DD-r2SCAN predicts that a Cu_i center in m-hafnium oxide (net spin 1 μB at charge 0 and 0 μB at charge -1) (remark: one charge is never the lowest (negative U); such barriers missed their lab check, and real ones can be far lower) has a classical electron trapping barrier from configuration-coordinate potential energy curves, defect charge 0 before capture of 0.04 eV and a Marcus barrier for electron capture in charge state 0 of 0.02 eV.

DD-r2SCAN predicts that vanadium at the silicon position in β-silicon nitride in No. 176 (net spin 2 μB at charge -1 and 3 μB at charge -2) (remark: such barriers missed their lab check, and real ones can be far lower) has a classical electron trapping barrier from configuration-coordinate potential energy curves, defect charge -1 before capture of 0.14 eV and a Marcus barrier for electron capture in charge state -1 of 0.11 eV.

r2SCAN meta-GGA predicts that a nearest-neighbor C_Si–H_i pair in silicon (net spin 1 μB at charge 0 and 0 μB at charge -1) (remark: one charge would lose its carrier to a band; such barriers missed their lab check, and real ones can be far lower) has a classical electron trapping barrier from configuration-coordinate potential energy curves, defect charge 0 before capture of 0.05 eV, a Marcus barrier for electron capture in charge state 0 of 0.05 eV and a ΔEb for h⁺ capture (Marcus), initial charge state -1 of 2.33 eV.

r2SCAN meta-GGA predicts that a B_C center in 4H-silicon carbide (on the quasi-cubic site of C, net spin 1 μB at charge 0 and 0 μB at charge -1) (remark: such barriers missed their lab check, and real ones can be far lower) has a classical electron trapping barrier from configuration-coordinate potential energy curves, defect charge 0 before capture of 2.04 eV and a ΔEb for h⁺ capture (Marcus), initial charge state -1 of 0.01 eV.